First-principles data

Within r²SCAN, La₃WO₆(BO₃) (space group P6₃, No. 173) (remark: signs depend on the cell's orientation) is found to have an optical-phonon contribution to the Pockels tensor element r33 of 2.82 pm/V, an optical-phonon contribution to the Pockels tensor element r13 of -0.27 pm/V, an optical-phonon contribution to the Pockels tensor element r51 of -0.14 pm/V and an optical-phonon contribution to the Pockels tensor element r41 of 0.14 pm/V.